DFT results

According to r²SCAN+rVV10, the etch step *Ti + *OH + HF(g) + HF(g) → *Ti-F + HF(g) + H2O(g) (HF turning OH into H2O, with a second HF as the proton's relay) on hydroxylated anatase TiO2(001) with 4.7 μ1-OH per nm² (surface unit cell of 1.28 nm²) has a r(Ti-F) at the TS, bond formed of 2.38 Å, a r(F-H) at the TS, bond formed of 1.55 Å, a r(O-H) at the TS, bond formed of 1.19 Å, a F-H interatomic distance at the saddle point, shorter of two bonds the reaction breaks of 0.97 Å, a F-H distance at the transition state, a bond that the reaction breaks, longer of two of 1.14 Å and an interatomic O-Ti distance in the activated complex (bond cleaved by the reaction) of 1.86 Å.

According to r²SCAN+rVV10, the etch step *TiF + *F → TiF2(g) (the Ti is an adatom, and takes F from the terrace) on Ti(0001) with 0.8 F per nm² on its terrace (1.19 nm² cell) (remark: r2SCAN+rVV10's magnetism here may be an artefact) has a r(Ti-F) at the TS, bond formed of 2.59 Å, a Ti-F interatomic distance at the saddle point, shorter of two bonds the reaction breaks of 2.94 Å, a Ti-F distance at the transition state, a bond that the reaction breaks, longer of two of 4.07 Å and a lower bound on the imaginary frequency of the first-order saddle point of 141 1/cm.